Calculated properties

[r2SCAN] TiTa2Co2CuInSn2 (space group Imm2), (141) surface, no spin (remark: may be polar): surface energy = 2.20 J/m2
[r2SCAN] orthorhombic AlFe₃Si₅ (space group Cmm2), (010) face, non-spin-polarized: surface energy = 2.16 J/m2
[r2SCAN] rhombohedral AlBe₃CuO₅ (space group R3m), (011̄8) face: surface energy = 1.62 J/m2
[r2SCAN] Ca7Mn16BeAs16 (space group Pm), (010) surface: surface energy = 0.80 J/m2
[r2SCAN] Pt3In3Ge4 (space group Im-3m), (211) surface: surface energy = 0.72 J/m2
[r2SCAN+U+rVV10] monoclinic Cu₅O₄Cl (space group P2₁/m), (201) face: surface energy = 0.99 J/m2
[r2SCAN] Mo6ZnP (space group Pm-3), (111) surface: surface energy = 2.76 J/m2
[r2SCAN] orthorhombic ZnRhP (space group Pnma), (101) face: surface energy = 0.79 J/m2
[r2SCAN+rVV10] orthorhombic VAcO₄ (space group Pnma), (211) face (remark: perhaps lowered by a distortion): surface energy = 0.81 J/m2
[r2SCAN+rVV10] NaCu2SbS4 (space group I-4), (102) surface (remark: may be polar): surface energy = 0.44 J/m2
[r2SCAN] orthorhombic Ti₂HfO (space group Cmmm), (021) face: surface energy = 2.12 J/m2
[r2SCAN] stannite Ag2CdGeSe4 (space group I-42m), (001) surface: surface energy = 0.23 J/m2
[r2SCAN] NaY2S3 (space group Immm), (103) surface: surface energy = 0.60 J/m2
[r2SCAN] triclinic Sn₆CrGe₆Te₁₃ (space group P1), (110) face: surface energy = 0.21 J/m2
[r2SCAN] tetragonal Be₈Zn₈PbGe₁₅N₃₂ (space group P4̄), (101) face (remark: may be polar): surface energy = 2.04 J/m2
[r2SCAN] tetragonal TiCaN₂ (space group P4/nmm), (100) face: surface energy = 1.28 J/m2
[r2SCAN] TiZnGa2 (space group P4/mmm), (111) surface: surface energy = 1.36 J/m2
[r2SCAN] orthorhombic BeSiAs₂ (space group Pmc2₁), (010) face: surface energy = 0.53 J/m2
[r2SCAN] cubic Re₂Ta₃C (space group P4₁32), (221) face: surface energy = 3.00 J/m2
[r2SCAN] Cs2KHgInTeS3 (space group P21/c), (10-1) surface: surface energy = 0.14 J/m2
[r2SCAN+rVV10] tetragonal BeBa₅B₂N₆ (space group I4/mmm), (100) face: surface energy = 0.75 J/m2
[r2SCAN] rhombohedral MnCuS₂ (space group R3m), (112̄0) face: surface energy = 0.45 J/m2
[r2SCAN] rhombohedral Ta₂₆C₂₇ (space group R3̄m), (101̄4) face: surface energy = 2.42 J/m2
[r2SCAN+U] rhombohedral Th₄Al₈LaSr₃O₂₄ (space group R32), (011̄2) face: surface energy = 1.27 J/m2